First-principles data

Task: estimate the DFT (r2SCAN) result for Th2Pd2Bi (space group P4/mbm) (element: Pd).
Answer: mean Pd 3d5/2 core-level shift due to screening 0.70 eV

Task: estimate the DFT (r2SCAN) result for NdPdTl (space group P-62m).
Answer: mean Pd 3d5/2 core-level shift due to screening 0.71 eV

Q: What does DFT (r2SCAN) give for Pa2Pd2Bi (space group P4/mbm) (element: Pd)?
A: The mean Pd 3d5/2 core-level shift due to screening is 0.59 eV.

Task: estimate the DFT (r2SCAN) result for Sc3Pd2Bi3 (space group P3m1) (element: Pd).
Answer: mean Pd 3d5/2 core-level shift due to screening 0.95 eV